First-principles data

Within HSE06 + transition-state theory with a kT/h prefactor, a regular Hf-O bond near the interface of orthorhombic Hf0.5Zr0.5O2(100) on amorphous SiO2 (0.2 Å into the orthorhombic Hf0.5Zr0.5O2 from interface 1, total charge 0, reaction: among the atoms of Hf-O + H2O, a step that breaks Hf-O, O-Si and O-H and forms O-H) (remark: one path at one site in one model; a more direct path may be much lower; not checked against measurements) is found to have a log10 of the zero-point-corrected forward rate per second (at 125 °C) of 2.3, a log10 of the zero-point-corrected forward rate per second (at 400 °C) of 6.9, a log10 of the zero-point-corrected reverse rate per second (at 125 °C) of 5.6 and a log10 of the zero-point-corrected reverse rate per second (at 400 °C) of 8.8.
Within HSE06, C15 TaV₂ (at the r2SCAN equilibrium geometry) is found to have a ballistic conductance per area (across the (001) plane) of 0.680 ×10¹⁵ S/m², a ballistic conductance per area (across the (110) plane) of 0.705 ×10¹⁵ S/m² and a ballistic conductance per area (across the (111) plane) of 0.707 ×10¹⁵ S/m².
Within ωB97M-V/SMD//B3LYP-D4, Ge–Ge oxidation in Ge(GeH₃)F₂–GeH₃ (Ge cluster model) by CH3CO3H(aq) (1 M etchant plus 3 more explicit water molecules, one-step oxidation channel, not the lowest channel identified) (remark: this method missed its lab check; ωB97M-V's barriers for Ge and SiGe are far above those from measured etch rates) is found to have a Gibbs energy barrier at 25 °C (largest rise from the reactants or any minimum reached first) of 113.2 kJ/mol.
SiClF/NiSi(010) (Ni/Si-terminated, axis convention b < a < c) was studied in rev-vdW-DF2, where its shortest bond from adsorbate Si to surface Si equals 2.33 Å, its shortest bond from adsorbate Cl to surface Ni equals 2.46 Å, its F-Si bond length within the adsorbate equals 1.61 Å and its Si-Cl bond length within the adsorbate equals 2.15 Å.
Within r²SCAN + Boltzmann transport with a constant mean free path, rutile OsO₂ (at the r2SCAN equilibrium geometry) (remark: this method missed its lab check) is found to have an apparent carrier density from the size of the mean Hall coefficient at 295 K of 1.50 ×10²² cm⁻³ and a Hall mobility at 295 K per nm of mean free path of 2.49 cm²/(V s).
a zero-bias junction of FE Hf₀.₅Zr₀.₅O₂(001) (Pca2_1) with O-terminated RuO₂(100) on both sides (8 cation planes thick, ordered alloy, rutile RuO2 strained to fit the film, abrupt single-domain model, polarization counted from cubic fluorite, polarized from bottom to top, with one O moved from the film's outermost layer into the electrode at the top interface, one per 79 Å², neutral cell, planes counted from the interface that the polarization points away from) was studied in r²SCAN+rVV10 (remark: not checked against measurements; the moved atom left the layer that it was put in; the defect is spread over several sites; the film became distorted at an interface), where its out-of-plane polar cation-anion offset in cation plane 2 equals 0.08 Å, its out-of-plane polar cation-anion offset in cation plane 3 equals 0.17 Å, its out-of-plane polar cation-anion offset in cation plane 4 equals 0.17 Å, its out-of-plane polar cation-anion offset in cation plane 5 equals 0.18 Å, its out-of-plane polar cation-anion offset in cation plane 6 equals 0.18 Å and its out-of-plane polar cation-anion offset in cation plane 7 equals 0.18 Å.
Within optB88-vdW//rev-vdW-DF2, an adlayer of atomic Cl on Mo/Si-terminated tetragonal MoSi2(110) (1.25 nm² cell) (remark: not checked against measurements) is found to have a mean formation energy per adsorbate (0.8 per nm², against Cl2(g)) of -2.36 eV, a mean formation energy per adsorbate (3.2 per nm², against Cl2(g)) of -2.23 eV, a mean formation energy per adsorbate (5.6 per nm², against Cl2(g)) of -2.14 eV, a mean formation energy per adsorbate (7.2 per nm², against Cl2(g)) of -1.98 eV, a mean formation energy per adsorbate (8.8 per nm², against Cl2(g)) of -1.86 eV and a mean formation energy per adsorbate (9.6 per nm², against Cl2(g)) of -1.80 eV.
Within PBEsol, site-exchange disorder in hexagonal Ti₃Al (No. 194) (degree of long-range order η = 0.75, 1 for perfect order, 0 for a random alloy) is found to have a root-mean-square displacement of the atoms from their lattice sites of 0.05 Å and a largest principal strain against the perfect crystal at equal volume (in any cell, uncertain by up to 2 points) of 0.5 %.
Mo on Zr's site in monoclinic ZrO2 (P21/c) (net spin 1 μB at charge +1 and 2 μB at charge 0) was studied in DD-r²SCAN, where its mass-weighted displacement ΔQ between the charge states (+1/0) equals 1.73 amu^½ Å and its largest displacement of an atom between the charge states (+1/0) equals 0.12 Å.
Within PBEsol ΔSCF on r²SCAN+rVV10 geometries, a surface O atom (bonded to H and 2 Al; donating an H bond to O; 2.6 Å below the adsorbate-free surface's top heavy atom) beside intact adsorbed ZrCl4 on amorphous Al₂O₃ with 7.2 OH groups/nm² (θ = 0.90 nm⁻²) (remark: its lab check passed, but had no case like this; one small patch, and a learned potential made the glass; the surface is metastable, as it has a lower form; a bond of the surface opens) is found to have a core-level O 1s binding energy (from the vacuum level of the adsorbate-free surface, calibrated to one measured line) of 537.78 eV and a core-level O 1s binding-energy shift (relative to the substrate's own line) of 1.74 eV.
Within LAK on r²SCAN geometries, a Ga atom (neighbours O at 1.83, 1.85, 1.88 and 1.88 Å; nearest metal Ga at 2.87 Å; 2.8 Å from the defect) at interstitial H (charge +1; as a hydroxyl; nearest metals Ga at 2.4 Å, In at 2.7 Å, Ga at 2.8 Å, Ga at 3.0 Å and In at 3.2 Å) in amorphous In-Ga oxide (In:Ga = 2:1) (remark: such values missed their lab check; a learned potential made the glass) is found to have a quadrupole coupling C_Q of ⁷¹Ga of -14.5 MHz and a field-gradient asymmetry η of 0.42.
An ordered monolayer of the silanetriol C12H28O3Si (O-H* + R-Si(OH)3 → O-Si(OH)2R* + H2O, R = dodecyl) on 4H-SiC(0001), with one OH on each top Si atom (3.49 molecules per nm², 2 per cell) was studied in rev-vdW-DF2 (remark: this kind of calculation missed its lab check; on the hexagonally stacked one of this polytype's two terraces; such tilts were far too large; the silanes aren't cross-linked), where its mean tilt of the tails from the surface normal equals 49.5 degrees.